Simulation summary

According to r²SCANh, BaCF (C2/m) (+1.5% shear deformation between [100] and [010]) has a computed smallest direct gap of 4.516 eV.

At the DFT-r2SCAN level, an atomically thin sheet of ScSbSe₃ shows a hole mass (harmonic mean over directions) of 0.416 m_e.

According to r²SCAN+rVV10, HfPtS3Te (P3m1) (+4.5% uniaxial strain along [0001]) has a mean electron mass of 0.65 m_e.

According to DFT-r2SCAN, Lu₄CO₃ (Cmmm) ((001) plane strained biaxially by -4.5%, remaining dimensions unchanged) (remark: doubtful) has an energy relative to the unstrained cell of 80.14 meV/atom.

According to DFT-PBEsol, NiPtFe₆ (Fm-3m) (+2.25% (110) biaxial strain) has a largest spin moment on one atom of 2.657 μB, an energy relative to the unstrained cell of 1.061 meV/atom and a mean in-plane stress, positive in tension of 0.106 GPa.

At the B1WC level, MnRb₂Br₄ (Fmmm) (+2% uniaxial deformation along [001]) shows a largest spin moment on one atom of 4.481 μB.

At the LDA+U level, NiF₃ (nickel trifluoride) (Pm-3m) (lattice parameters set to TiF₃ values) shows a computed band gap of 0.00 eV.

According to HSE06+D3(BJ), ReF₆ (rhenium hexafluoride) (R-3) (at a pressure of 2 GPa) has a computed band gap of 1.78 eV.

According to DD-RSH-CAM, β-quartz-type aluminium phosphate has a computed band gap of 10.79 eV. Measurements on AlPO4 (phase not stated) find an optical gap of 8.1 eV.

At the GFN1-xTB (tight binding) level, 1T-niobium disulfide (+1% uniaxial deformation along [11-20]) shows a computed band gap of 0.00 eV. As measured, unstrained NbS2 (phase not stated) has a band gap of 0 eV (a metal, no gap).

At the HSE06+D3 level, C2HgN2Se2 (C2/m) (at 1 GPa) shows a computed smallest direct gap of 3.065 eV and a hole mass (harmonic mean over directions) of 0.966 m_e.

According to DFT-HSE06, BaPtO₃ (barium platinate) (P6₃/mmc) (lattice parameters set to BaNiO₃ values) has a computed smallest direct gap of 1.827 eV and a hole mass (harmonic mean over directions) of 0.725 m_e.

According to optB88-vdW, Mo₃Nb₂Ta (I4/mmm) (remark: doubtful: it includes the strain energy of another functional's geometry) has an energy of formation of -0.15 eV/atom.

According to DFT-HSE06, Cu₂SrGeSb₂ (P-3m1) has a shear modulus (Hill average) of 25.09 GPa, a Young's modulus (Hill average) of 65.38 GPa, an elastic constant C11 of 105.7 GPa, an elastic constant C12 of 51.02 GPa, an elastic constant C13 of 36.39 GPa and an elastic constant C33 of 62.69 GPa.

At the DFT-HSE06 level, TiTaSnS6 (Cm) shows a computed band gap of 0.00 eV.

According to DFT-r2SCAN, Cu₃Ge (copper germanide) (P6₃/mmc) has a volume of 12.4 Å³/atom.

At the DFT-r2SCAN level, InAlGaPdIr₂Ta₃ (Pm) shows a density of states within about 0.2 eV of the Fermi level of 0.432 states/eV per atom.

At the MS-PBEl level, Fe2MnPd (Fm-3m) shows a density of states within about 0.2 eV of the Fermi level of 0.911 states/eV per atom, a mean Fermi velocity of 2.953 10⁵ m/s, a spin polarisation near the Fermi level of -70.44 % and a largest spin moment on one atom of 3.202 μB.

According to DFT-PBEsol, MoS3 (Imma) has a density of states within about 0.2 eV of the Fermi level of 0.678 states/eV per atom.

According to DFT-r2SCAN, Bi₂In₂Au₅Co (P3m1) (at a pressure of 1 GPa) (remark: doubtful) has a density of states within about 0.2 eV of the Fermi level of 0.419 states/eV per atom.

According to DFT-PBEsol, Sn₂LaKO₆ (P4/mmm) (remark: without LO-TO splitting) has a top optical phonon of 732 cm-1.

At the DFT-PBEsol level, Ba3Ca2Nb4O15 (P3m1) shows a mean electron mass of 0.80 m_e.

At the HSEsol level, Hf₃S₂SeTe₃ (R3) shows a computed band gap of 0.22 eV.

At the rSCAN level, Ta2GaC MAX phase (P63/mmc) (at 8 GPa) shows a density of states within about 0.2 eV of the Fermi level of 0.336 states/eV per atom.

According to RPA@r²SCAN, Nb (Fd-3m) has an energy relative to the bcc structure of 143.9 meV/atom.

At the DFT (LDA) level, CoAuS₂ (P6₃/mmc) (remark: doubtful: it includes the strain energy of another functional's geometry) shows an energy of formation of -0.49 eV/atom.

According to DFT-PBEsol, TaCsSb₂O₈ (C2/m) (lattice parameters set to CsTaAs₂O₈ values) has an onset of strong absorption (10 per μm) of 3.169 eV, a reflectance at 589 nm of 13.24 %, a refractive index at 589 nm of 2.144, an extinction coefficient at 589 nm of 0.000, a refractive index at 193 nm of 1.623 and an extinction coefficient at 193 nm of 1.045.

According to DFT-HSE06, LaYFe2CSi2 (Cm) (+2.4% uniaxial strain along [010]) has a computed band gap of 0.00 eV.

According to GLLB-SC, PtSnZrS₆ (P-31c) has a computed band gap of 2.36 eV.

According to MS-PBEl, Au₄TiMg (Cmmm) has a density of states within about 0.2 eV of the Fermi level of 0.339 states/eV per atom.

At the r²SCAN+rVV10 level, RhFe₄Ti₅ (P4/mmm) (remark: doubtful) shows a volume of 13.3 Å³/atom.

According to PET-OMat-S (machine-learned potential), Sn₅Co₄Fe (P4/mmm) has a lowest optical phonon at the zone centre (negative if imaginary) of 29.09 cm⁻¹.